Formula; Space group; Theory; ΔEf [eV/atom]
orthorhombic CsGdMnS₃; Cmcm; r2SCAN+rVV10; -1.81
Y5Rh4In; P4/mmm; r²SCAN; -0.82
Mg4Rh2AgAu; R-3m; r²SCAN; -0.46
trigonal Yb₃Rh₂H₁₂; P3̄m1; r²SCAN; -0.57
monoclinic Cd₄GeS₆; Cc; r²SCAN; -0.70
rhombohedral BiNiO₃; R3̄; r2SCAN+U; -1.07
CsNaAs3; Fmmm; r2SCAN+rVV10; -0.45
trigonal Sr₆N₃Cl₂F; P3̄m1; r²SCAN; -1.81
rhombohedral SrAg₂Au; R3m; r²SCAN; -0.36
orthorhombic ScHf₂Rh₅; Pbam; r²SCAN; -0.92
Na4PaNp3Se8; R-3m; r2SCAN+rVV10; -1.67
orthorhombic Ca₄AuZn₃; Pmm2; r²SCAN; -0.41